compound; case; theory; remark; E_vac − E_CBM [eV]
ordered GaSe0.625S0.375; two-dimensional crystal; GGA-PBEsol; doubtful; 3.80
chalcopyrite magnesium silicon arsenide; (110) slab, 10.5-Å-thick slab; r²SCAN; -; 4.28